[DFT-r2SCAN] CdBi2GeO6 (No. 14): average partial charge on bismuth by Bader partitioning = 1.94 e, average partial charge on cadmium by Bader partitioning = 1.34 e, average partial charge on germanium by Bader partitioning = 2.44 e, average partial charge on oxygen by Bader partitioning = -1.28 e
[DFT-r2SCAN] TlNaF4 (No. 152): average partial charge on sodium by Bader partitioning = 0.91 e, average partial charge on thallium by Bader partitioning = 1.97 e, average partial charge on fluorine by Bader partitioning = -0.72 e
[DFT-r2SCAN] RbLaPdO3 (C2/m): average partial charge on rubidium by Bader partitioning = 0.82 e, average partial charge on lanthanum by Bader partitioning = 2.09 e, average partial charge on palladium by Bader partitioning = 0.75 e, average partial charge on oxygen by Bader partitioning = -1.22 e
[DFT-r2SCAN] In2Pt2Y (No. 164): average partial charge on yttrium by Bader partitioning = 1.79 e, average partial charge on platinum by Bader partitioning = -1.43 e, average partial charge on indium by Bader partitioning = 0.53 e
[DFT-r2SCAN] fluorite-type CuAl2 (Fm-3m): average partial charge on copper by Bader partitioning = -3.08 e, average partial charge on aluminum by Bader partitioning = 1.54 e
[r2SCAN+U] MgV2O4 (P1): average partial charge on magnesium by Bader partitioning = 1.75 e, average partial charge on vanadium by Bader partitioning = 1.93 e, average partial charge on oxygen by Bader partitioning = -1.40 e
[DFT-r2SCAN] AuY3N (No. 221): average partial charge on yttrium by Bader partitioning = 1.62 e, average partial charge on gold by Bader partitioning = -2.81 e, average partial charge on nitrogen by Bader partitioning = -2.07 e
[DFT-r2SCAN] KIrP2O8 (No. 12): average partial charge on potassium by Bader partitioning = 0.91 e, average partial charge on iridium by Bader partitioning = 2.20 e, average partial charge on phosphorus by Bader partitioning = 3.85 e, average partial charge on oxygen by Bader partitioning = -1.35 e
[DFT-r2SCAN] Bi2Pd15Sr2 (No. 166): average partial charge on strontium by Bader partitioning = 1.43 e, average partial charge on palladium by Bader partitioning = -0.27 e, average partial charge on bismuth by Bader partitioning = 0.57 e
[r2SCAN+rVV10] KFrTe5 (No. 8): average partial charge on francium by Bader partitioning = 0.75 e, average partial charge on potassium by Bader partitioning = 0.83 e, average partial charge on tellurium by Bader partitioning = -0.32 e
[DFT-r2SCAN] TiZrLa (No. 129): average partial charge on lanthanum by Bader partitioning = 0.22 e, average partial charge on zirconium by Bader partitioning = -0.27 e, average partial charge on titanium by Bader partitioning = 0.05 e
[r2SCAN+rVV10] Rb3Ca2PaS6 (C2/m): average partial charge on rubidium by Bader partitioning = 0.80 e, average partial charge on calcium by Bader partitioning = 1.52 e, average partial charge on protactinium by Bader partitioning = 2.38 e, average partial charge on sulfur by Bader partitioning = -1.30 e